Simulation summary

Ca2SnO4 (space group Pbam), at 3 GPa by r2SCAN -> min. optical phonon freq. at Γ (imag. as negative) 109.3 cm⁻¹, relative permittivity ε_r (electronic contribution, averaged over directions) 3.659, zero-frequency electronic refractive index (directional average) 1.913
Au2SiSb (space group R3m) by r2SCAN -> product of resistivity and electron mean free path in the ab plane 9.155 10⁻¹⁶ Ω m², (ρλ)_c 9.552 10⁻¹⁶ Ω m²
tetragonal Ti2MoRu (space group P4/mmm) by rev-vdW-DF2 -> DOS near E_F (about ±0.2 eV) 0.825 states/eV per atom, average Fermi velocity 4.732 10⁵ m/s
orthorhombic SrPb3Se4 (space group Cmmm) by r2SCAN (remark: doubtful) -> harmonic mean of the directional hole effective masses 0.152 m₀
orthorhombic Zr3MoSi2 (space group Fmm2) by HSE06 -> E_form -0.7 eV atom⁻¹
tetragonal FeSn4 (space group I4/mmm) by r2SCAN -> E_form 0.2 eV atom⁻¹
Nb2TaMo (space group Cmm2) by MACE-MPA-0 (machine-learned potential) -> volume 18 Å3/atom
K2PtS2 (space group Immm) by r2SCAN (remark: without LO-TO splitting) -> ω_max(Γ) 351 cm⁻¹
trigonal Hf3S2Se2Te2 (space group P3m1) by rVV10 -> E_form -1.2 eV atom⁻¹
tetragonal LaRu2Ga2B (space group P4/mmm) by SevenNet-l3i5 (machine-learned potential) -> E_form -0.6 eV atom⁻¹
tetragonal GaAl4N2P3 (space group I-4m2), +1.6% biaxial strain in the (001) plane by r2SCAN (remark: without LO-TO splitting) -> ω_max(Γ) 597 cm⁻¹
tetragonal NiAuSn (space group I4/mmm) by MACE-MPA-0 (machine-learned potential) -> C44 13.22 GPa, Poisson's ratio (Hill) 0.399, isotropic aggregate V_P 3.193 km s⁻¹, polycrystalline transverse sound velocity 1.306 km s⁻¹, Θ_D (elastic) 168.6 K
orthorhombic Hf2ZrNbN4 (space group Pmmm) by PBEsol -> volume 11 Å3/atom
cubic cadmium telluride, +1.6% uniaxial strain along [110], other dimensions held by DD-RSH-CAM+SOC -> theoretical band gap E_g 1.4 eV; vs measured: unstrained CdTe (F-43m): band gap 1.44 eV (298 K)
hexagonal barium oxide (space group P6_3/mmc), at 2 GPa by r2SCAN -> volume 24 Å3/atom
tetragonal B2PAs (space group P-4m2), -1.5% biaxial strain in the (100) plane by HSE06 -> volume 12 Å3/atom